Simulation summary

tetragonal Au2 Ga1 La1 Si1 in P4/nmm, tetragonal; r2SCAN meta-GGA; zz component of the Si electric-field-gradient tensor in its principal axis system: 0.64 ×10²¹ V/m²
rhombohedral Pt2 Y3 in R-3, rhombohedral; r2SCAN meta-GGA; zz component of the Pt electric-field-gradient tensor in its principal axis system: -23.2 ×10²¹ V/m²; asymmetry parameter of the electric field gradient at Pt: 0.18
rhombohedral Ir1 Se1 Y2 in R-3m, rhombohedral; r2SCAN meta-GGA; zz component of the Ir electric-field-gradient tensor in its principal axis system: 3.83 ×10²¹ V/m²; asymmetry parameter of the electric field gradient at Ir: 0.00; magnitude of the Ir quadrupole coupling constant: 75.5 MHz; highest pure quadrupole resonance frequency of iridium: 37.7 MHz
tetragonal Au1 Mg2 Pt1 in P4/mmm, tetragonal; r2SCAN meta-GGA; zz component of the Au electric-field-gradient tensor in its principal axis system: 1.76 ×10²¹ V/m²; asymmetry parameter of the electric field gradient at Au: 0.00; magnitude of the Au quadrupole coupling constant: 23.3 MHz; highest pure quadrupole resonance frequency of gold: 11.7 MHz
orthorhombic B4 Ir2 La2 Rh3 in Fmmm, orthorhombic; r2SCAN meta-GGA; zz component of the Ir electric-field-gradient tensor in its principal axis system: 16.7 ×10²¹ V/m²; asymmetry parameter of the electric field gradient at Ir: 0.19
orthorhombic Ir1 La4 S3 in Cmmm, orthorhombic; r2SCAN+rVV10; zz component of the Ir electric-field-gradient tensor in its principal axis system: -34.5 ×10²¹ V/m²; asymmetry parameter of the electric field gradient at Ir: 0.12; magnitude of the Ir quadrupole coupling constant: 681 MHz; highest pure quadrupole resonance frequency of iridium: 341 MHz
orthorhombic Ag1 Cl1 Hg1 Se1 in Pbam, orthorhombic; r2SCAN+rVV10; zz component of the Hg electric-field-gradient tensor in its principal axis system: -57.5 ×10²¹ V/m²; asymmetry parameter of the electric field gradient at Hg: 0.07; magnitude of the Hg quadrupole coupling constant: 538 MHz; highest pure quadrupole resonance frequency of mercury: 269 MHz
tetragonal Au2 Rh1 Zr1 in I4/mmm, tetragonal; r2SCAN meta-GGA; zz component of the Zr electric-field-gradient tensor in its principal axis system: -0.36 ×10²¹ V/m²; magnitude of the Zr quadrupole coupling constant: 1.52 MHz; highest pure quadrupole resonance frequency of zirconium: 0.455 MHz
cubic La4 Mg1 Pt1 in F-43m, cubic; r2SCAN meta-GGA; zz component of the Pt electric-field-gradient tensor in its principal axis system: 34.1 ×10²¹ V/m²; asymmetry parameter of the electric field gradient at Pt: 0.00
monoclinic Bi1 In3 Se1 in P21/m, monoclinic; r2SCAN+rVV10; zz component of the Bi electric-field-gradient tensor in its principal axis system: 25.5 ×10²¹ V/m²; asymmetry parameter of the electric field gradient at Bi: 0.11; magnitude of the Bi quadrupole coupling constant: 260 MHz; highest pure quadrupole resonance frequency of bismuth: 43.4 MHz; zz component of the Se electric-field-gradient tensor in its principal axis system: 12.9 ×10²¹ V/m²; asymmetry parameter of the electric field gradient at Se: 0.95
orthorhombic Ag1 Au8 Cu2 in Cmmm, orthorhombic; r2SCAN meta-GGA; zz component of the Ag electric-field-gradient tensor in its principal axis system: 1.37 ×10²¹ V/m²; asymmetry parameter of the electric field gradient at Ag: 0.84
rhombohedral Au4 Ba8 Pt1 in R-3m, rhombohedral; r2SCAN meta-GGA; zz component of the Pt electric-field-gradient tensor in its principal axis system: -2.59 ×10²¹ V/m²; asymmetry parameter of the electric field gradient at Pt: 0.00
tetragonal Au1 Ba7 O2 Sb2 in I4/mmm, tetragonal; r2SCAN+rVV10; zz component of the Au electric-field-gradient tensor in its principal axis system: 3.19 ×10²¹ V/m²; asymmetry parameter of the electric field gradient at Au: 0.32; magnitude of the Au quadrupole coupling constant: 42.2 MHz; highest pure quadrupole resonance frequency of gold: 21.5 MHz
rhombohedral Co1 Pd1 Pt2 in R-3m, rhombohedral; r2SCAN meta-GGA; zz component of the Pt electric-field-gradient tensor in its principal axis system: 4.56 ×10²¹ V/m²; asymmetry parameter of the electric field gradient at Pt: 0.00
Rh2IrSe6 in C2/m; r2SCAN meta-GGA; zz component of the Ir electric-field-gradient tensor in its principal axis system: 9.91 ×10²¹ V/m²; asymmetry parameter of the electric field gradient at Ir: 0.50; magnitude of the Ir quadrupole coupling constant: 195 MHz; highest pure quadrupole resonance frequency of iridium: 102 MHz
rhombohedral Br8 Cs2 Hg1 Sn3 in R3m, rhombohedral; r2SCAN+rVV10; zz component of the Hg electric-field-gradient tensor in its principal axis system: -6.30 ×10²¹ V/m²; asymmetry parameter of the electric field gradient at Hg: 0.00; magnitude of the Hg quadrupole coupling constant: 58.9 MHz; highest pure quadrupole resonance frequency of mercury: 29.5 MHz